Computed values

Compound & Space group & Case & Method & Remark & Result \\
\hline
AgAu3In8 & Pm-3m & - & DFT (PBEsol) & - & formation enthalpy -0.19 eV/atom \\
LiSr2AgO4 & P4/mmm & uniaxial strain ε = +1.5% along [001] & r²SCAN+rVV10 & - & E(ε) − E(0) 1.549 meV/atom; axial stress under uniaxial loading (tensile positive) 2.407 GPa \\
InFeB2O6 & R-3 & uniaxial strain ε = -1% along [11-20] & DFT (r2SCAN) & not the ground state & total magnetic moment per atom 0.50 μB/atom \\
NaAgF6 & R-3 & +2% uniaxial strain along [1-100] & GW (G0W0@HSE06) & - & calculated electronic band gap 6.05 eV \\
MgNb2Ir3 & P4/mmm & - & PET-OMAD-S (machine-learned potential) & - & c44 104.0 GPa; Poisson's ratio (Voigt–Reuss–Hill average) 0.332; speed of sound (longitudinal, polycrystalline) 4.620 km/s; polycrystalline transverse sound velocity 2.318 km/s; θD^el 311.3 K \\
Ca3MgO & Pm-3m & - & DFT-LDA & - & density of states N(E) averaged over approximately EF ± 0.2 eV 0.641 states/eV per atom \\
CsRb2I3 & P-3m1 & - & DFT-LDA & - & θD^el 123.7 K \\
BiSbAlS4Br & Cm & - & rVV10 & - & formation enthalpy -0.77 eV/atom \\
Mg2As2S4BrCl & Cm & - & DFT (PBEsol) & - & formation enthalpy -0.90 eV/atom \\
BaSrMo2O8 & Pm & - & DFT (r2SCAN) & doubtful & effective mass of electrons 5.63 m₀ \\
LiHfPtGa & F-43m & - & DFT (PBEsol) & doubtful: two programs disagree under PBEsol & effective mass of electrons 1.73 m₀ \\
Lu3Zr2N4 & P-3m1 & in the Y3Zr2N4 lattice & hybrid DFT (HSE06) & - & density of states N(E) averaged over approximately EF ± 0.2 eV 0.329 states/eV per atom \\